compound  symmetry  case  method  ionization energy [eV]
alpha-PbO2-type GeO2(100) slab  Pbcn  4.3 Å thick film  DFT-r2SCAN  8.50
Si2CN4  Aea2  (100) surface, 13.8 Å film  DFT-PBEsol  6.64
Mo2S3Se  Pm  2D slab, 1L  DFT (LDA)  5.97
α-NaS(10-10) slab  -  4.4 Å thick film  DFT-PBE  3.53